DFT results

Calculations on Ba2ZrTiS6 [No. 25] with DFT-PBE yield a cell volume per atom of 24.4 A^3/atom. With TPSS, we obtain for Ba2SbTaO6 [Fm-3m] a theoretical Eg (direct) of 1.624 eV. With DFT-PBE, we obtain for In6SbBi5 [No. 25] (biaxial ε∥ = -1%, (001) plane) a maximum distance from In to its first-shell neighbors of 3.989 angstrom and a lattice strain perpendicular to the (001) planes of 1.536 %. Calculations on NaBa3N [P63/mmc] (+1.5% shear strain between [0001] and [1-100]) with DFT (r2SCAN) (remark: doubtful: the cell may not be fully relaxed) yield a shortest center-to-vertex distance in the Na coordination polyhedron of 4.269 angstrom and a maximum distance from Na to its first-shell neighbors of 4.515 angstrom.